MACE-MPA-0 (machine-learned potential) run on IrCo₃ in Imm2 finished: volume per atom = 12.0 Å3/atom
GGA-PBEsol run on Sr₅Bi₂OTe in P4/mmm, in the Sr₅Bi₂OSe lattice finished: elastic stiffness constant C33 = 92.80 GPa, elastic stiffness constant C44 = 16.36 GPa, isotropic Poisson ratio (VRH) = 0.266, longitudinal sound velocity vl (polycrystalline) = 3.671 km s⁻¹, polycrystalline shear wave velocity = 2.072 km s⁻¹, θD from the mean sound velocity = 217.8 K
PET-OMAD-S (machine-learned potential) run on HfNi₂Si₂ in I4/mmm, uniaxial [110] strain of +1%, laterally clamped finished: E(ε) − E(0) = 0.993 meV per atom, σ_uniaxial (tensile > 0) = 2.359 GPa
HSE run on W₆Si₃C₂N in P2, (001) biaxial strain, ε = +0.5% finished: volume per atom = 12.9 Å3/atom